When InP (F-43m) with Al on 1.56% of the In sites (3.1×10²⁰ cm⁻³) (periodic array of neutral dopants, at the undoped r2SCAN+rVV10 lattice, no spin-orbit coupling) is calculated with LAK on r²SCAN geometries (remark: not checked against measurements), the calculated band gap of the undoped host is 1.599 eV and the calculated gap between the doped cell's filled and empty bands (at the sampled k-points) is 1.610 eV.
When 3C-SiC:Zn (F-43m, [Zn] = 1.5×10²¹ cm⁻³, 3.12% of C sites) (periodically repeated neutral dopants, lattice constants fixed at the undoped r2SCAN values, no SOC) is calculated with HSE06 on r²SCAN geometries (remark: not checked against measurements), the calculated band gap of the undoped host is 2.223 eV.